compound, symmetry, functional, result
Mg30FeVO32, P4/mmm, r2SCAN+U, E(VB) − E(VB−1) in the spin channel of the valence-band maximum 0.01 eV; energy separation between the spin-up and spin-down valence-band maxima 1.06 eV
NpRb3S4, P2/c, r2SCAN+rVV10, E(VB) − E(VB−1) in the spin channel of the valence-band maximum 0.00 eV
CeDy3Na4S8, R-3m, DFT-r2SCAN, E(VB) − E(VB−1) in the spin channel of the valence-band maximum 2.05 eV; energy separation between the spin-up and spin-down valence-band maxima 2.03 eV
NpSe4SrTl2, P2/m, r2SCAN+rVV10, E(VB) − E(VB−1) in the spin channel of the valence-band maximum 0.49 eV
Mn3TiO8, R-3m, r2SCAN+U+rVV10, E(VB) − E(VB−1) in the spin channel of the valence-band maximum 0.06 eV
Ba2AlMoO6, I4/mmm, r2SCAN+U, E(VB) − E(VB−1) in the spin channel of the valence-band maximum 1.26 eV
MoO4Zr, C2/m, r2SCAN+U, E(VB) − E(VB−1) in the spin channel of the valence-band maximum 0.18 eV
ErMo(CN)8·4H2O, P4/nmm, r2SCAN+rVV10, E(VB) − E(VB−1) in the spin channel of the valence-band maximum 0.90 eV
AsNaNpO6, P-1, DFT-r2SCAN, E(VB) − E(VB−1) in the spin channel of the valence-band maximum 0.24 eV; energy separation between the spin-up and spin-down valence-band maxima 0.82 eV
maricite NaMnPO4, Pnma, r2SCAN+U, E(VB) − E(VB−1) in the spin channel of the valence-band maximum 0.03 eV
Br2Cl4PuRb2, C2/m, r2SCAN+rVV10, E(VB) − E(VB−1) in the spin channel of the valence-band maximum 0.24 eV
CuInF6, R-3, DFT-r2SCAN, E(VB) − E(VB−1) in the spin channel of the valence-band maximum 0.00 eV
CaCl8Li2Ru, P-1, r2SCAN+rVV10, E(VB) − E(VB−1) in the spin channel of the valence-band maximum 0.44 eV
KGdHgTe3, Cmcm, r2SCAN+rVV10, E(VB) − E(VB−1) in the spin channel of the valence-band maximum 0.10 eV
Sr2NiH5, I4mm, DFT-r2SCAN, E(VB) − E(VB−1) in the spin channel of the valence-band maximum 0.57 eV
LiScSe4U, Imma, r2SCAN+rVV10, E(VB) − E(VB−1) in the spin channel of the valence-band maximum 0.13 eV
F9FeGa2, P-3m1, r2SCAN+U, E(VB) − E(VB−1) in the spin channel of the valence-band maximum 0.21 eV
Na3Sr2TcO6, C2/m, DFT-r2SCAN, E(VB) − E(VB−1) in the spin channel of the valence-band maximum 0.00 eV
F6PdZn2, P-31m, DFT-r2SCAN, E(VB) − E(VB−1) in the spin channel of the valence-band maximum 0.00 eV
CeMnO6Sr2, P21/c, r2SCAN+U, E(VB) − E(VB−1) in the spin channel of the valence-band maximum 0.00 eV
Au2Na2Te4U, C2/m, r2SCAN+rVV10, E(VB) − E(VB−1) in the spin channel of the valence-band maximum 0.08 eV
PdRuCl6, C2/m, r2SCAN+rVV10, E(VB) − E(VB−1) in the spin channel of the valence-band maximum 0.08 eV
LiBaPuS3, Cmcm, DFT-r2SCAN, E(VB) − E(VB−1) in the spin channel of the valence-band maximum 0.05 eV
O6RuSr2Yb, P21/c, DFT-r2SCAN, E(VB) − E(VB−1) in the spin channel of the valence-band maximum 0.00 eV